First-principles data

Zr₅S₂ [C2/c, monoclinic], (001) surface plane, slab thickness = 9.6 Å by DFT-LDA (remark: doubtful: it includes the strain energy of another functional's geometry) -> γ_surf 1.94 J/m²
Ba₂Se₃ [P-1, triclinic], (010) surface plane, slab thickness = 9.8 Å by r2SCAN+SOC (remark: doubtful: it includes the strain energy of another functional's geometry) -> γ_surf 0.45 J/m²
MoCoNi₂ [I4/mmm, tetragonal], (100) surface plane, slab thickness = 8.7 Å by mBEEF (remark: doubtful: it includes the strain energy of another functional's geometry) -> γ_surf 2.82 J/m²
ThNiPb [F-43m, cubic], (110) surface plane, slab thickness = 13.9 Å by DFT (r2SCAN) -> γ_surf 1.36 J/m²
VWMoRu [F-43m, cubic], (110) surface plane, slab thickness = 6.5 Å by MS1 (remark: doubtful: it includes the strain energy of another functional's geometry) -> γ_surf 3.03 J/m²
ZrTaC [C2/m, monoclinic], (110) surface plane, slab thickness = 12.1 Å by SG4 (remark: doubtful: it includes the strain energy of another functional's geometry) -> γ_surf 2.98 J/m²
Ti5In [Amm2], (010) surface, 7.3 Å film by hybrid DFT (HSE06) (remark: doubtful: it includes the strain energy of another functional's geometry) -> γ_surf 1.87 J/m²
germanium dioxide [C2/m, monoclinic], (110) surface plane, slab thickness = 11.3 Å by DFT (PBEsol) -> γ_surf 1.76 J/m²
Pd₂AuSi₄ [R-3m, rhombohedral], (11-20) surface plane, slab thickness = 9.7 Å by rev-vdW-DF2 (remark: doubtful: it includes the strain energy of another functional's geometry) -> γ_surf 1.07 J/m²
Mg4In5Ga [P-1], (001) surface, 13.5 Å film by MS-PBEl (remark: doubtful: it includes the strain energy of another functional's geometry) -> γ_surf 0.63 J/m²
SrPt₂GaGe [P4/nmm, tetragonal], (100) surface plane, slab thickness = 4.3 Å by DFT (r2SCAN) -> γ_surf 0.90 J/m²
MgZn₂O₃ [P-3m1, trigonal], (10-10) surface plane, slab thickness = 5.2 Å by DFT-LDA (remark: doubtful: it includes the strain energy of another functional's geometry) -> γ_surf 2.78 J/m²
HfPtAl [P-62m, hexagonal], (10-10) surface plane, slab thickness = 6.1 Å by DFT (r2SCAN) -> γ_surf 2.25 J/m²
RbAu2PSe4 [I222], (010) surface, 8.0 Å film by r2SCAN+SOC (remark: doubtful: it includes the strain energy of another functional's geometry) -> γ_surf 0.11 J/m²
scandium niobate [C2/c, monoclinic], (110) surface plane, slab thickness = 9.0 Å by DFT-LDA (remark: doubtful: it includes the strain energy of another functional's geometry) -> γ_surf 1.11 J/m²
RaMnSbF [P4/nmm], (101) surface, 8.2 Å film by HSE03 (remark: not the ground state; doubtful: it includes the strain energy of another functional's geometry) -> γ_surf 0.66 J/m²
hafnium disulfide [Fd-3m, cubic], (001) surface plane, slab thickness = 12.8 Å by r2SCAN+D3(BJ) -> γ_surf 0.76 J/m²
AuCu₃In [Imma, orthorhombic], (001) surface plane, slab thickness = 12.7 Å by DFT (r2SCAN) -> γ_surf 1.23 J/m²
ordered In₀.₅Ga₀.₅Sb [Pmc2₁, orthorhombic], (110) surface plane, slab thickness = 11.6 Å by MS2 (remark: doubtful: it includes the strain energy of another functional's geometry) -> γ_surf 0.45 J/m²
LiLa₂SbO₆ [P2₁/c, monoclinic], (010) surface plane, slab thickness = 11.5 Å by MACE-MPA-0 (machine-learned potential) -> γ_surf 1.05 J/m²
MgCuS₂ [P3m1, trigonal], (11-20) surface plane, slab thickness = 3.8 Å by DFT (PBEsol) -> γ_surf 0.39 J/m²
PrCd₂ [P6/mmm, hexagonal], (10-10) surface plane, slab thickness = 8.8 Å by PBEsol+U+SOC (remark: doubtful: it includes the strain energy of another functional's geometry) -> γ_surf 1.56 J/m²
Pt₃Sb₂ [Ibam, orthorhombic], (110) surface plane, slab thickness = 11.1 Å by PET-MAD-S 1.6 (machine-learned potential) -> γ_surf 1.38 J/m²
ScZr₂Bi [Cmcm, orthorhombic], (010) surface plane, slab thickness = 10.4 Å by hybrid DFT (HSE06) (remark: doubtful: it includes the strain energy of another functional's geometry) -> γ_surf 0.77 J/m²
Ir₄Rh₅Ni [P4/mmm, tetragonal], (110) surface plane, slab thickness = 7.6 Å by DFT (PBEsol) -> γ_surf 3.08 J/m²
HgBi₂ [P-3m1, trigonal], (10-10) surface plane, slab thickness = 15.6 Å by rVV10 (remark: doubtful: it includes the strain energy of another functional's geometry) -> γ_surf 0.64 J/m²
LaPdAgSn₂ [P4/nmm, tetragonal], (100) surface plane, slab thickness = 4.6 Å by DFT (PBEsol) -> γ_surf 1.02 J/m²
YB [Cmcm, orthorhombic], (100) surface plane, slab thickness = 7.0 Å by r2SCAN+D3(BJ) -> γ_surf 1.91 J/m²
potassium hexafluoroiridate(V) [R-3m, rhombohedral], (11-20) surface plane, slab thickness = 3.8 Å by SevenNet-0 (machine-learned potential) -> γ_surf 0.06 J/m²
Zr₂N [I4₁/amd, tetragonal], (001) surface plane, slab thickness = 9.5 Å by DFT (r2SCAN) -> γ_surf 1.82 J/m²
MgSc₃Pd₂ [P4/mmm, tetragonal], (110) surface plane, slab thickness = 9.5 Å by DFT (r2SCAN) -> γ_surf 1.23 J/m²
CaFePN [P4/nmm, tetragonal], (100) surface plane, slab thickness = 5.4 Å by vdW-DF-cx (remark: doubtful: it includes the strain energy of another functional's geometry) -> γ_surf 2.17 J/m²